Relaxed structures from a DFT study of these cases:
- an O vacancy with added F near the interface of SiO2 on the polar faces of 4H-SiC
- an O vacancy near the interface of SiO2 on the polar faces of 4H-SiC

They can include metastable forms and reference structures, such as a clean host or a free molecule. Learned potentials proposed many of the starting structures, and made any amorphous part.

A periodic cell (C91FH8O62Si120, charge -1), relaxed in r2SCAN:
282
Lattice="11.0972 0 0 -0.4268 11.089 0 -0.8096 0.6209 25.9901" pbc="T T T"
C 4.063 4.643 0.493
C 4.937 1.641 0.632
C 3.174 7.637 0.62
C 10.854 0.119 0.749
C 7.963 1.053 0.731
C 1.894 2.392 0.748
C 0.977 5.308 0.723
C 6.163 6.869 0.69
C 8.28 9.036 0.69
C 2.32 10.571 0.746
C 10.017 3.063 0.767
C 7.035 3.9 0.766
C 9.184 6.073 0.805
C 0.187 8.296 0.792
C 5.308 9.823 0.774
Si 3.634 2.905 1.233
Si 2.763 5.862 1.17
Si 6.594 2.188 1.346
Si 5.738 5.134 1.296
Si 7.857 7.329 1.35
Si 4.883 8.092 1.335
Si 1.897 8.829 1.337
Si 7.037 10.329 1.275
Si 1.461 0.673 1.377
Si 0.609 3.581 1.381
Si 8.739 4.325 1.381
Si -0.224 6.594 1.431
Si 9.987 9.507 1.374
Si 4.036 11.052 1.355
Si 9.642 1.374 1.49
C 2.755 5.845 3.118
C 6.594 2.154 3.226
C 3.62 2.902 3.159
C 5.73 5.115 3.191
C 7.878 7.322 3.228
C 4.88 8.077 3.211
C 1.907 8.807 3.223
C 7.037 10.311 3.186
C 4.037 11.042 3.232
C 1.472 0.669 3.253
C 9.603 1.394 3.321
C 0.619 3.613 3.253
C 8.738 4.358 3.252
C -0.221 6.578 3.28
C 10.001 9.528 3.253
Si 5.311 3.388 3.833
Si 2.338 4.127 3.819
Si 4.45 6.344 3.816
Si 1.499 7.07 3.847
Si 6.591 8.573 3.832
Si 6.176 0.429 3.856
Si 3.184 1.179 3.852
Si 0.212 1.897 3.908
Si 8.298 2.63 3.886
Si 10.449 4.846 3.885
Si 7.439 5.596 3.85
Si 9.583 7.807 3.881
Si 3.61 9.309 3.86
Si 0.622 10.028 3.874
Si 8.725 10.758 3.892
C 6.169 0.41 5.749
C 5.312 3.372 5.739
C 2.343 4.116 5.731
C 7.442 5.589 5.741
C 4.452 6.334 5.724
C 1.491 7.066 5.742
C 6.59 8.556 5.734
C 3.184 1.163 5.756
C 0.2 1.89 5.788
C 8.297 2.626 5.766
C 10.442 4.843 5.764
C 9.583 7.8 5.765
C 3.607 9.293 5.753
C 0.621 10.021 5.77
C 8.724 10.749 5.774
Si 1.482 0.663 6.4
Si 9.578 1.391 6.385
Si 6.588 2.132 6.377
Si 3.612 2.885 6.383
Si 0.64 3.623 6.38
Si 8.727 4.355 6.368
Si 5.731 5.104 6.359
Si 2.76 5.837 6.378
Si -0.216 6.571 6.371
Si 7.864 7.32 6.363
Si 4.885 8.059 6.369
Si 1.909 8.79 6.385
Si 10.01 9.526 6.394
Si 7.014 10.273 6.393
Si 4.037 11.016 6.385
C 8.732 4.359 8.249
C 5.731 5.113 8.247
C 7.866 7.331 8.244
C 1.483 0.671 8.293
C 9.58 1.395 8.262
C 6.584 2.129 8.265
C 3.616 2.888 8.287
C 0.645 3.629 8.262
C 2.762 5.842 8.281
C -0.211 6.583 8.252
C 4.889 8.065 8.269
C 1.911 8.797 8.28
C 10.014 9.537 8.281
C 7.017 10.28 8.288
C 4.037 11.021 8.286
Si 7 3.862 8.846
Si 9.165 6.111 8.839
Si 7.878 0.92 8.917
Si 4.884 1.652 8.939
Si 1.914 2.403 8.925
Si 10.038 3.114 8.86
Si 4.038 4.612 8.919
Si 1.055 5.348 8.913
Si 6.168 6.833 8.894
Si 3.191 7.567 8.917
Si 0.201 8.306 8.904
Si 8.3 9.049 8.904
Si 5.312 9.786 8.92
Si 2.335 10.525 8.918
Si -0.66 11.266 8.909
C 10.051 3.11 10.725
C 6.997 3.862 10.703
C 9.165 6.122 10.695
C 7.885 0.933 10.835
C 1.916 2.417 10.834
C 4.043 4.619 10.828
C 1.055 5.35 10.828
C 6.173 6.836 10.797
C 3.197 7.575 10.829
C 0.202 8.305 10.795
C 8.302 9.056 10.799
C 5.315 9.79 10.833
C 2.334 10.532 10.815
C -0.659 11.277 10.8
C 4.887 1.652 10.866
Si 8.737 4.363 11.145
Si 1.476 0.684 11.415
Si 5.777 5.092 11.406
Si -0.259 6.571 11.409
Si 7.893 7.307 11.402
Si 1.9 8.805 11.423
Si 10.02 9.547 11.4
Si 7.03 10.287 11.437
Si 9.604 1.437 11.457
Si 6.606 2.182 11.453
Si 3.613 2.906 11.497
Si 0.603 3.624 11.466
Si 2.768 5.848 11.455
Si 4.907 8.062 11.466
Si 4.027 11.006 11.476
C 8.738 4.338 12.878
C 1.486 0.672 13.284
C 5.816 5.079 13.293
C -0.283 6.539 13.311
C 7.904 7.278 13.302
C 1.883 8.793 13.31
C 10.02 9.564 13.281
C 7.028 10.281 13.34
C 9.595 1.454 13.433
C 6.62 2.181 13.389
C 0.569 3.626 13.422
C 2.782 5.856 13.371
C 4.92 8.052 13.423
C 4.032 10.98 13.422
C 3.583 2.918 13.472
Si 7.633 5.45 13.849
Si 9.6 7.818 13.847
Si 6.187 0.437 13.933
Si 8.361 2.861 13.94
Si 10.208 4.802 13.895
Si 4.551 6.294 13.927
Si 1.417 7.067 13.905
Si 0.621 10.041 13.891
Si 8.738 10.789 13.932
Si 3.168 1.149 13.963
Si 0.229 1.877 13.976
Si 5.348 3.411 13.951
Si 2.25 4.189 14.04
Si 6.664 8.525 13.968
Si 3.561 9.212 14.031
C 8.73 4.412 15.201
H 1.264 7.138 15.356
O 9.539 7.955 15.494
O 6.119 0.474 15.594
O 2.972 1.021 15.612
O 5.499 3.6 15.614
O 4.752 6.152 15.578
O 6.976 8.587 15.619
O 0.676 10.204 15.552
O 8.732 10.535 15.58
O 0.424 1.657 15.672
O 2.035 4.449 15.678
O 3.341 8.956 15.674
Si 8.486 9.016 16.123
Si 1.535 0.542 16.215
H 8.72 4.475 16.287
Si 5.176 4.901 16.517
H 10.383 1.726 16.912
Si 6.047 0.656 17.137
Si 2.406 5.118 17.101
O 2.431 6.737 17.129
Si 3.064 8.231 17.105
F 7.365 1.782 17.417
O 3.89 4.568 17.458
O 4.852 1.521 17.733
O 9.921 1.484 17.747
O 6.275 5.25 17.663
O 8.729 8.982 17.707
O 4.528 8.157 17.799
O 1.219 11.509 17.83
O 6.013 10.418 17.926
O 2.093 9.102 18.077
O 1.49 4.564 18.324
Si 8.707 2.178 18.449
O 8.717 3.77 18.537
O 8.932 6.489 18.699
Si 5.539 9.024 18.677
Si 8.385 8.005 18.935
Si 1.465 10.323 18.933
O 6.771 8.067 19.067
Si 4.52 2.226 19.179
Si 5.857 5.034 19.248
O 2.963 2.587 19.32
O 5.483 3.469 19.445
Si 8.683 5.107 19.505
O 0.043 10.024 19.636
O 8.198 1.397 19.739
Si 1.851 3.708 19.659
H 4.812 5.929 19.729
O 4.811 9.508 20.016
O 7.205 5.223 20.135
O 4.977 1.114 20.241
O 0.478 3.004 20.177
O 2.482 10.669 20.173
O 9.04 8.592 20.275
O 9.783 4.881 20.648
Si 4.029 10.742 20.689
Si -1.002 9.684 20.823
O 2.41 4.644 20.879
Si 8.66 1.146 21.296
Si -0.536 3.614 21.309
O 9.257 10.986 21.311
O 9.479 2.488 21.69
O 1.038 6.691 21.745
O -0.217 9.023 22.064
O 7.313 0.924 22.161
Si 1.646 5.252 22.189
O 4.494 10.68 22.23
O 0.402 4.211 22.495
Si 0.2 7.636 22.769
Si 5.604 11.531 23.079
O 9.964 6.803 23.194
O 2.53 5.514 23.504
O 5.214 1.596 23.808
O 1.16 7.919 24.035
O 8.852 4.463 24.072
O 4.104 3.712 24.2
O 2.624 1.589 24.342
O 9.75 2.034 24.288
O 5.074 6.006 24.29
O 3.941 8.202 24.258
O 6.673 8.263 24.26
O 2.376 10.125 24.311
O 8.706 10.389 24.308
O 6.168 10.665 24.29
O 0 11.256 24.315
Si 9.589 5.885 24.475
Si 3.682 5.185 24.617
Si 4.069 2.221 24.753
Si 5.322 7.524 24.822
Si 2.449 8.576 24.774
Si 7.321 9.678 24.838
Si 1.499 11.33 24.902
Si 9.633 11.636 24.887
Si 8.797 3.132 25.042
O 7.441 2.157 25.311
O -0.09 5.687 25.273
O 8.538 6.77 25.339
H 1.003 3.026 25.643
H 6.26 4.507 25.662
H -0.645 8.87 25.687
H 4.463 10.454 25.672

A periodic cell (C91FH8O62Si120, net moment 1 μB), relaxed in r2SCAN:
282
Lattice="11.0972 0 0 -0.4268 11.089 0 -0.8096 0.6209 25.9901" pbc="T T T"
C 4.064 4.639 0.511
C 4.933 1.639 0.64
C 3.171 7.628 0.628
C 7.962 1.045 0.731
C 0.972 5.304 0.724
C 6.159 6.867 0.699
C 8.276 9.031 0.697
C 10.852 0.112 0.761
C 1.887 2.384 0.755
C 10.014 3.054 0.783
C 7.033 3.893 0.775
C 9.183 6.07 0.811
C 0.183 8.291 0.8
C 5.305 9.818 0.777
C 2.318 10.562 0.754
Si 3.626 2.901 1.231
Si 2.754 5.856 1.169
Si 6.596 2.177 1.343
Si 5.74 5.133 1.295
Si 7.854 7.325 1.348
Si 4.878 8.088 1.331
Si 1.895 8.82 1.339
Si 7.034 10.324 1.266
Si 1.46 0.663 1.375
Si 0.606 3.581 1.379
Si 8.738 4.32 1.387
Si -0.226 6.587 1.432
Si 9.983 9.501 1.373
Si 4.034 11.045 1.355
Si 9.634 1.367 1.49
C 2.749 5.844 3.124
C 6.593 2.152 3.231
C 3.619 2.899 3.16
C 5.728 5.113 3.194
C 7.875 7.32 3.231
C 4.877 8.073 3.214
C 1.903 8.806 3.228
C 7.033 10.312 3.187
C 4.034 11.037 3.236
C 1.467 0.669 3.256
C 9.601 1.388 3.325
C 0.618 3.61 3.258
C 8.734 4.357 3.26
C -0.223 6.572 3.285
C 9.998 9.521 3.255
Si 5.308 3.387 3.839
Si 2.339 4.126 3.818
Si 4.447 6.341 3.821
Si 1.495 7.072 3.848
Si 6.59 8.572 3.834
Si 6.17 0.429 3.856
Si 3.183 1.179 3.852
Si 0.209 1.896 3.916
Si 8.297 2.633 3.886
Si 10.444 4.844 3.889
Si 7.437 5.595 3.852
Si 9.58 7.804 3.886
Si 3.605 9.307 3.861
Si 0.617 10.027 3.876
Si 8.725 10.751 3.894
C 5.31 3.38 5.741
C 2.34 4.124 5.732
C 7.439 5.595 5.745
C 4.451 6.342 5.727
C 1.49 7.072 5.745
C 6.587 8.564 5.734
C 6.167 0.416 5.75
C 3.181 1.172 5.756
C 0.198 1.896 5.791
C 8.294 2.631 5.768
C 10.44 4.848 5.768
C 9.582 7.806 5.769
C 3.605 9.303 5.757
C 0.619 10.028 5.772
C 8.722 10.754 5.776
Si 1.478 0.668 6.401
Si 9.576 1.395 6.385
Si 6.583 2.137 6.376
Si 3.61 2.892 6.385
Si 0.637 3.628 6.38
Si 8.725 4.36 6.373
Si 5.727 5.11 6.361
Si 2.76 5.843 6.381
Si -0.219 6.577 6.371
Si 7.862 7.326 6.363
Si 4.881 8.065 6.37
Si 1.904 8.797 6.388
Si 10.008 9.53 6.397
Si 7.012 10.277 6.394
Si 4.034 11.025 6.388
C 5.722 5.11 8.246
C -0.217 6.58 8.248
C 7.858 7.331 8.239
C 1.475 0.669 8.291
C 9.573 1.391 8.258
C 6.577 2.126 8.26
C 3.609 2.885 8.286
C 0.64 3.628 8.26
C 8.726 4.356 8.251
C 2.755 5.841 8.281
C 4.882 8.062 8.266
C 1.903 8.795 8.279
C 10.007 9.534 8.282
C 7.01 10.279 8.286
C 4.03 11.02 8.286
Si 6.988 3.857 8.842
Si 9.158 6.113 8.832
Si 7.869 0.917 8.917
Si 4.878 1.651 8.94
Si 1.905 2.4 8.926
Si 10.035 3.106 8.854
Si 4.029 4.607 8.921
Si 1.048 5.346 8.914
Si 6.16 6.83 8.892
Si 3.184 7.564 8.92
Si 0.194 8.299 8.904
Si 8.292 9.044 8.905
Si 5.304 9.782 8.921
Si 2.326 10.521 8.915
Si -0.669 11.265 8.909
C 10.046 3.094 10.716
C 6.978 3.845 10.695
C 9.155 6.117 10.682
C 7.872 0.92 10.828
C 1.901 2.407 10.834
C 4.031 4.607 10.83
C 1.045 5.342 10.825
C 6.16 6.827 10.791
C 3.186 7.565 10.828
C 0.188 8.292 10.796
C 8.29 9.042 10.8
C 5.302 9.78 10.825
C 2.319 10.52 10.803
C -0.674 11.271 10.801
C 4.873 1.648 10.871
Si 8.726 4.352 11.112
Si 1.466 0.671 11.412
Si 5.764 5.089 11.399
Si -0.265 6.559 11.408
Si 7.875 7.297 11.398
Si 1.889 8.796 11.428
Si 10.008 9.539 11.402
Si 7.013 10.275 11.441
Si 9.581 1.424 11.456
Si 6.599 2.159 11.459
Si 3.594 2.899 11.506
Si 0.599 3.622 11.463
Si 2.757 5.841 11.465
Si 4.894 8.058 11.47
Si 4.012 10.993 11.477
C 8.73 4.334 12.836
C 1.47 0.672 13.269
C 5.806 5.075 13.281
C -0.295 6.53 13.313
C 7.892 7.267 13.297
C 1.868 8.792 13.306
C 10.009 9.554 13.271
C 7.011 10.273 13.328
C 9.579 1.45 13.433
C 6.61 2.167 13.399
C 0.56 3.627 13.419
C 2.774 5.854 13.375
C 4.91 8.051 13.415
C 4.005 10.971 13.394
C 3.574 2.916 13.472
Si 7.628 5.432 13.813
Si 8.349 2.874 13.895
Si 10.184 4.788 13.867
Si 4.546 6.295 13.935
Si 1.411 7.068 13.912
Si 9.586 7.812 13.865
Si 0.607 10.043 13.897
Si 8.72 10.774 13.927
Si 6.152 0.411 13.958
Si 3.156 1.14 13.964
Si 0.223 1.874 13.988
Si 5.337 3.407 13.975
Si 6.653 8.523 13.975
Si 3.546 9.209 14.044
Si 2.24 4.191 14.065
C 8.707 4.397 15.163
H 1.253 7.141 15.359
O 9.526 7.949 15.497
O 0.657 10.218 15.546
O 2.96 1.01 15.598
O 0.449 1.677 15.649
O 5.49 3.617 15.609
O 4.783 6.165 15.565
O 6.975 8.566 15.61
O 8.719 10.517 15.551
O 5.572 11.451 15.575
O 1.999 4.471 15.691
O 3.32 8.933 15.667
Si 8.474 9.019 16.14
Si 1.53 0.549 16.23
H 8.684 4.42 16.248
Si 5.19 4.918 16.531
H 10.288 1.697 16.824
Si 6.091 0.677 17.133
Si 2.402 5.124 17.132
O 2.416 6.744 17.124
Si 3.062 8.238 17.128
F 7.202 1.785 17.278
O 3.894 4.585 17.439
O 9.673 1.395 17.512
O 6.308 5.289 17.632
O 8.742 9.003 17.708
O 1.631 0.44 17.837
O 4.772 1.377 17.757
O 4.522 8.153 17.809
O 6.041 10.384 17.88
O 2.083 9.125 18.072
O 8.848 3.86 18.415
O 1.529 4.56 18.38
O 9.017 6.556 18.722
Si 5.563 9.035 18.658
Si 9.325 2.313 18.779
Si 8.4 8.038 18.953
O 6.784 8.055 19.048
Si 1.482 10.35 18.95
Si 4.599 2.192 19.158
Si 5.965 4.993 19.229
O 5.589 3.428 19.338
O 3.068 2.636 19.362
Si 8.799 5.119 19.449
O 8.244 1.499 19.746
Si 1.962 3.736 19.729
O 0.069 10.059 19.673
H 4.908 5.855 19.75
O 4.846 9.517 20.01
O 7.316 5.199 20.097
O 2.526 10.697 20.163
O 5.04 1.136 20.29
O 0.67 2.977 20.338
O 9.022 8.67 20.29
O 9.895 4.88 20.611
Si 4.077 10.757 20.681
Si -1.006 9.745 20.842
O 2.486 4.732 20.922
Si 8.679 1.217 21.289
Si -0.473 3.611 21.323
O 9.279 11.045 21.355
O 9.527 2.526 21.792
O 1.058 6.749 21.769
O -0.24 9.059 22.092
O 7.344 0.966 22.193
Si 1.662 5.305 22.206
O 4.525 10.675 22.236
O 0.422 4.276 22.531
Si 0.184 7.67 22.772
Si 5.628 11.547 23.065
O 9.957 6.816 23.204
O 2.533 5.576 23.543
O 5.222 1.595 23.825
O 8.834 4.469 24.1
O 1.121 7.945 24.069
O 4.076 3.713 24.213
O 9.775 2.039 24.329
O 5.093 5.99 24.321
O 3.932 8.176 24.27
O 6.671 8.261 24.276
O 2.4 10.122 24.336
O 8.714 10.379 24.332
O 6.174 10.678 24.301
O 0.003 11.237 24.331
O 2.621 1.585 24.362
Si 9.59 5.888 24.47
Si 3.682 5.193 24.62
Si 4.07 2.217 24.744
Si 5.322 7.518 24.822
Si 2.441 8.566 24.771
Si 7.317 9.682 24.833
Si 1.503 11.321 24.901
Si 9.638 11.629 24.888
Si 8.802 3.13 25.045
O 7.446 2.15 25.322
O -0.095 5.674 25.284
O 8.544 6.772 25.352
H 0.995 3.016 25.649
H 6.256 4.503 25.671
H -0.646 8.865 25.695
H 4.463 10.448 25.674

A periodic cell (C91FH8O62Si120, net moment 1 μB), relaxed in r2SCAN:
282
Lattice="11.0972 0 0 -0.4268 11.089 0 -0.8096 0.6209 25.9901" pbc="T T T"
C 4.07 4.646 0.498
C 4.941 1.644 0.631
C 3.174 7.633 0.613
C 7.969 1.051 0.724
C 1.894 2.39 0.748
C 0.979 5.311 0.721
C 6.164 6.873 0.691
C 8.28 9.041 0.682
C 2.325 10.568 0.747
C 10.859 0.12 0.75
C 10.022 3.06 0.775
C 7.04 3.898 0.769
C 9.188 6.076 0.807
C 0.188 8.296 0.792
C 5.313 9.824 0.767
Si 3.634 2.906 1.222
Si 2.761 5.862 1.163
Si 6.603 2.183 1.337
Si 5.746 5.139 1.287
Si 7.86 7.333 1.34
Si 4.882 8.094 1.32
Si 1.901 8.825 1.332
Si 7.04 10.33 1.26
Si 4.042 11.051 1.348
Si 1.467 0.669 1.369
Si 0.613 3.587 1.374
Si 8.744 4.325 1.382
Si -0.22 6.593 1.428
Si 9.988 9.508 1.363
Si 9.641 1.373 1.483
C 2.757 5.848 3.118
C 6.6 2.155 3.225
C 3.627 2.903 3.153
C 5.735 5.117 3.187
C 7.881 7.326 3.224
C 4.883 8.077 3.206
C 1.91 8.81 3.222
C 10.005 9.526 3.247
C 7.04 10.317 3.182
C 4.041 11.041 3.229
C 1.475 0.673 3.25
C 9.608 1.392 3.32
C 0.625 3.614 3.253
C 8.742 4.361 3.255
C -0.216 6.577 3.281
Si 3.191 1.182 3.847
Si 5.316 3.391 3.834
Si 2.347 4.13 3.813
Si 7.444 5.599 3.846
Si 4.454 6.346 3.816
Si 1.502 7.076 3.844
Si 6.596 8.576 3.828
Si 6.176 0.433 3.852
Si 0.216 1.899 3.912
Si 8.304 2.636 3.882
Si 10.451 4.848 3.885
Si 9.587 7.809 3.88
Si 3.612 9.311 3.856
Si 0.624 10.03 3.871
Si 8.732 10.755 3.889
C 6.174 0.418 5.747
C 5.318 3.382 5.737
C 2.349 4.126 5.728
C 7.447 5.597 5.739
C 4.458 6.345 5.722
C 1.498 7.075 5.742
C 6.594 8.567 5.73
C 3.189 1.173 5.753
C 0.206 1.898 5.788
C 8.301 2.632 5.764
C 10.448 4.85 5.764
C 9.589 7.809 5.764
C 3.612 9.305 5.753
C 0.626 10.03 5.768
C 8.729 10.756 5.772
Si 1.487 0.669 6.399
Si 9.584 1.396 6.382
Si 6.59 2.138 6.374
Si 3.618 2.893 6.383
Si 0.645 3.629 6.377
Si 8.732 4.362 6.368
Si 5.734 5.112 6.357
Si 2.767 5.845 6.378
Si -0.212 6.58 6.368
Si 7.869 7.329 6.359
Si 4.888 8.068 6.368
Si 1.912 8.799 6.386
Si 10.015 9.532 6.395
Si 7.019 10.278 6.391
Si 4.042 11.027 6.386
C 8.733 4.357 8.246
C 5.73 5.111 8.242
C -0.209 6.582 8.246
C 7.865 7.332 8.236
C 1.484 0.668 8.291
C 9.581 1.39 8.255
C 6.584 2.126 8.258
C 3.618 2.884 8.285
C 0.648 3.627 8.257
C 2.763 5.841 8.279
C 4.889 8.063 8.266
C 1.912 8.796 8.279
C 10.015 9.534 8.28
C 7.017 10.279 8.285
C 4.039 11.019 8.285
Si 10.042 3.106 8.85
Si 6.995 3.857 8.839
Si 9.165 6.113 8.828
Si 7.877 0.917 8.916
Si 4.886 1.648 8.942
Si 1.913 2.399 8.925
Si 4.037 4.607 8.92
Si 1.056 5.346 8.912
Si 6.167 6.83 8.891
Si 3.192 7.564 8.92
Si 0.203 8.301 8.904
Si 8.3 9.045 8.904
Si 5.311 9.782 8.925
Si 2.337 10.521 8.92
Si -0.66 11.265 8.909
C 10.052 3.092 10.711
C 6.984 3.846 10.691
C 9.162 6.116 10.677
C 7.879 0.92 10.827
C 1.909 2.404 10.831
C 4.039 4.604 10.829
C 1.052 5.34 10.824
C 6.167 6.826 10.791
C 3.194 7.561 10.829
C 0.198 8.293 10.797
C 8.299 9.042 10.8
C 5.311 9.778 10.832
C 2.333 10.519 10.813
C -0.665 11.27 10.803
C 4.883 1.641 10.875
Si 8.732 4.351 11.107
Si 1.475 0.67 11.416
Si 5.771 5.089 11.401
Si -0.259 6.559 11.403
Si 7.884 7.296 11.395
Si 1.902 8.795 11.434
Si 10.016 9.538 11.405
Si 7.022 10.276 11.445
Si 9.588 1.422 11.455
Si 6.607 2.161 11.459
Si 3.603 2.892 11.504
Si 0.604 3.617 11.458
Si 2.765 5.836 11.466
Si 4.901 8.054 11.475
Si 4.027 10.988 11.501
C 8.737 4.334 12.831
C 1.48 0.667 13.275
C 5.814 5.074 13.284
C -0.292 6.53 13.304
C 7.9 7.267 13.293
C 1.883 8.787 13.314
C 10.019 9.551 13.277
C 7.022 10.273 13.33
C 9.584 1.447 13.434
C 6.619 2.174 13.392
C 0.563 3.617 13.409
C 2.78 5.844 13.378
C 4.916 8.041 13.42
C 4.027 10.963 13.442
C 3.583 2.905 13.461
Si 7.636 5.435 13.808
Si 8.355 2.876 13.89
Si 10.196 4.789 13.855
Si 4.552 6.287 13.947
Si 1.413 7.061 13.902
Si 9.592 7.811 13.871
Si 0.619 10.036 13.898
Si 8.729 10.771 13.932
Si 6.184 0.426 13.99
Si 3.167 1.135 13.977
Si 0.226 1.865 13.993
Si 5.342 3.405 13.977
Si 2.248 4.17 14.046
Si 6.657 8.521 13.964
Si 3.557 9.184 14.082
C 8.729 4.417 15.154
H 1.224 7.136 15.341
O 9.519 7.951 15.509
O 0.676 10.201 15.546
O 6.155 0.475 15.609
O 2.954 1.019 15.61
O 5.468 3.624 15.607
O 4.777 6.157 15.581
O 6.968 8.563 15.597
O 8.73 10.518 15.563
O 0.425 1.647 15.658
O 2.001 4.388 15.671
O 3.339 8.834 15.706
Si 8.456 9.017 16.139
Si 1.529 0.536 16.234
H 8.717 4.474 16.238
Si 5.164 4.903 16.552
H 10.319 1.695 16.932
Si 2.35 5.053 17.115
O 2.239 6.663 17.075
Si 2.972 8.113 17.141
Si 6.133 0.515 17.228
F 7.517 2.61 17.338
O 3.86 4.59 17.457
O 4.874 1.484 17.685
O 6.285 5.226 17.671
O 8.644 9.013 17.719
O 5.504 10.065 17.715
O 9.854 1.466 17.753
O 1.21 11.492 17.837
O 4.329 7.802 17.968
O 2.023 9.061 18.056
O 1.478 4.463 18.342
Si 8.72 2.393 18.369
O 9.184 3.929 18.582
Si 5.356 8.802 18.697
O 9.01 6.608 18.809
Si 1.442 10.291 18.936
O 6.697 7.967 19.034
Si 8.31 8.06 18.975
Si 4.571 2.158 19.131
Si 5.955 4.956 19.275
O 3.015 2.559 19.369
O 5.508 3.416 19.452
Si 8.861 5.179 19.558
O 0.011 10.008 19.628
O 8.186 1.662 19.713
Si 1.89 3.665 19.704
H 4.95 5.859 19.822
O 7.342 5.104 20.1
O 4.763 9.354 20.088
O 5.016 1.011 20.176
O 2.475 10.614 20.166
O 0.522 2.997 20.28
O 8.876 8.757 20.304
Si 4.035 10.671 20.665
O 9.895 5.012 20.783
Si 10.027 9.772 20.808
O 2.427 4.678 20.885
Si 8.648 1.291 21.228
O 9.265 11.132 21.259
Si -0.495 3.67 21.371
O 9.469 2.594 21.753
O 1.05 6.74 21.756
O -0.302 9.057 22.049
O 7.317 0.988 22.125
Si 1.67 5.298 22.189
O 4.504 10.686 22.218
O 0.461 4.247 22.569
Si 0.172 7.683 22.741
Si 5.621 11.557 23.026
O 9.957 6.829 23.203
O 2.567 5.59 23.504
O 5.227 1.602 23.805
O 1.123 7.979 24.026
O 8.849 4.476 24.093
O 4.086 3.719 24.205
O 9.779 2.044 24.309
O 5.109 5.997 24.313
O 3.936 8.178 24.259
O 6.675 8.273 24.267
O 2.415 10.135 24.332
O 8.725 10.386 24.318
O 6.192 10.692 24.255
O 0.013 11.244 24.321
O 2.628 1.595 24.355
Si 9.597 5.898 24.467
Si 3.694 5.202 24.604
Si 4.079 2.223 24.734
Si 5.329 7.526 24.813
Si 2.443 8.574 24.752
Si 7.322 9.696 24.815
Si 1.512 11.33 24.895
Si 9.646 11.636 24.875
Si 8.811 3.135 25.037
O 7.456 2.155 25.315
O -0.084 5.693 25.278
O 8.545 6.773 25.348
H 1.002 3.022 25.643
H 6.264 4.508 25.665
H -0.64 8.867 25.687
H 4.472 10.457 25.664
